DFT results

At the PBE level, Cd2SSe [P4/mmm] (remark: doubtful) shows a density of electronic states g(E) within roughly 0.2 eV on either side of the Fermi level of 0.091 states/eV per atom. According to rVV10, trigonal Ga2S2Se [P-3m1] (at 1 GPa) has a density of electronic states g(E) within roughly 0.2 eV on either side of the Fermi level of 0.544 states/eV per atom. At the r2SCAN+rVV10 level, monoclinic Ta2WS6 [Cm] shows a density of electronic states g(E) within roughly 0.2 eV on either side of the Fermi level of 0.507 states/eV per atom. According to PBE, CuZnGe2O6 [R3] (remark: doubtful) has a density of electronic states g(E) within roughly 0.2 eV on either side of the Fermi level of 0.459 states/eV per atom and a maximum atom-resolved spin moment of 0.614 μB. According to PBE, monoclinic CoPdNi2 [C2/m] (+2% uniaxial strain along [100], other dimensions held) has a density of electronic states g(E) within roughly 0.2 eV on either side of the Fermi level of 1.283 states/eV per atom, a mean Fermi velocity ⟨vF⟩ of 2.517 10⁵ m/s, an electron spin polarization in an energy window around EF of -76.26 %, a maximum atom-resolved spin moment of 1.854 μB, a strain energy of 4.491 meV/atom and a σ (uniaxial, tension positive) of 6.102 GPa. At the PBE level, orthorhombic ScTiN2 [Pmmn] shows a density of electronic states g(E) within roughly 0.2 eV on either side of the Fermi level of 0.317 states/eV per atom. According to WC, trigonal Cu3In [P-3m1] (at 6 GPa) (remark: doubtful) has a density of electronic states g(E) within roughly 0.2 eV on either side of the Fermi level of 0.288 states/eV per atom. According to vdW-DF-C09, Ge3N2 [R3m] has a density of electronic states g(E) within roughly 0.2 eV on either side of the Fermi level of 0.242 states/eV per atom. At the SCAN level, TaNb3N4 [C2/m] (at 2.5 GPa) shows a density of electronic states g(E) within roughly 0.2 eV on either side of the Fermi level of 0.359 states/eV per atom. According to PBE, trigonal Sb2GaP3 [P3m1] (on the lattice of In2GaP3) has a density of electronic states g(E) within roughly 0.2 eV on either side of the Fermi level of 0.486 states/eV per atom. At the PBEsol level, hexagonal Sb2Te [P-3m1] (remark: doubtful) shows a density of electronic states g(E) within roughly 0.2 eV on either side of the Fermi level of 0.082 states/eV per atom. According to PBEsol, monoclinic TaVH [Cm] (-3% biaxial strain in the (001) plane) has a density of electronic states g(E) within roughly 0.2 eV on either side of the Fermi level of 0.589 states/eV per atom, a mean Fermi velocity ⟨vF⟩ of 4.519 10⁵ m/s, a strain energy of 17.18 meV/atom and an average in-plane stress (tensile positive) of -8.936 GPa.